1. CaCuAl (P-6m2): DFT-r2SCAN volumetric mass density 3.371 g/cm3, average nearest-neighbour interatomic distance 2.730 Å, a 4.330 Å, unit-cell parameter c 3.962 Å, d_min(Cu–any atom) 2.500 Å
2. triclinic magnesium zinc indium selenide MgZn2In2Se6 (No. 1): PET-OMat-S+D3(BJ) (machine-learned potential) cell volume per atom 25.9 A^3/atom
3. monoclinic indium aluminum gallium oxide InAlGa2O6 (No. 8): SevenNet-0 (machine-learned potential) bulk modulus B 145 GPa
4. rhombohedral In4AlP4Sb (No. 160): DFT-PBEsol theoretical energy band gap 0.17 eV
5. monoclinic Cd3Ge3S2Se2Te2 (No. 8): DFT-r2SCAN enthalpy of formation -0.34 eV atom⁻¹
6. trigonal Nb3Se2Te4 (No. 156): rVV10 electronic density of states near the Fermi level (within about 0.2 eV) 1.093 states/eV per atom
7. tetragonal Sr3CaS3O (No. 123): DFT-PBEsol cell volume per atom 23.7 A^3/atom
8. cubic intermetallic MoNiAl2 (No. 225): HSE03 cell volume per atom 13.4 A^3/atom
9. orthorhombic CsBrF2 (No. 58), +1% biaxial strain in the (010) plane: DFT-HSE06 theoretical energy band gap 5.19 eV
10. trigonal In4P2AsSb (No. 156), -3% biaxial strain in the (0001) plane, other dimensions held: DFT-PBEsol lowest Γ-point phonon frequency excluding acoustic modes (imaginary reported as negative) 23.29 cm⁻¹
11. rhombohedral CdZn4Se4Te (No. 160), at 2 GPa: DFT-PBEsol (remark: without LO-TO splitting) highest Γ-point phonon frequency 238 cm⁻¹
12. NaLi4NBr2 (R-3m): DFT-HSE06 (remark: without LO-TO splitting) highest Γ-point phonon frequency 691 cm⁻¹
13. monoclinic KNaIn2IBr3 (No. 6): DFT-HSE06 cell volume per atom 36.7 A^3/atom
14. TiPtSSe3 (Pm): BEEF-vdW (remark: without LO-TO splitting) highest Γ-point phonon frequency 401 cm⁻¹
15. rhombohedral magnesium cadmium zinc selenide MgCd3Zn3Se7 (No. 160): DFT-r2SCAN a 4.164 Å, unit-cell parameter c 72.11 Å, volumetric mass density 5.109 g/cm3, average nearest-neighbour interatomic distance 2.515 Å
16. triclinic Ba4Si2Se3S5 (No. 1): AM05 (remark: doubtful: it includes the strain energy of another functional's geometry) enthalpy of formation -1.54 eV atom⁻¹